## monoclinic BaBeGeO4 (Cm)
SevenNet-0+D3(BJ) (machine-learned potential) results
remark: without LO-TO splitting
highest optical phonon frequency at Γ: 845 cm⁻¹

## monoclinic calcium tellurate (P2/c), fixed CaWO4 cell
r2SCAN results
lowest zone-center optical phonon frequency (negative if imaginary): 84.52 cm⁻¹
⟨ε_∞⟩: 3.541
direction-averaged n(0): 1.882

## Al4PAs3 (Pmm2), -1.5% uniaxial strain along [001]
r2SCAN results
remark: without LO-TO splitting
highest optical phonon frequency at Γ: 423 cm⁻¹

## CaMg2Se3 (Immm), on the lattice of CaMg2S3
HSE06 results
computed lowest direct bandgap: 3.803 eV